Computed values

Formula, Case, Theory, Remark, net Hf loading per cycle at T = 400 °C [atoms/nm²], net Si loading per cycle at T = 400 °C [atoms/nm²]
"thermal ALD of HfSi on Si-terminated HfSi(210) (setting with b < c < a) by sequential exposure to HfF₄, SiCl₄ and finally H₂", "doses: 10 Pa for 2 s then 100 Pa for 10 s then 100 Pa for 10 s, with 5 s purges", a mean-field microkinetic model on r2SCAN+rVV10//rev-vdW-DF2 (worse than guessing on published processes), "this model missed its lab check; some by-products' volatility is assumed; no growth of HfSi; that may be false, as this functional puts deposition too far uphill; not yet steady", 0.00, 0.012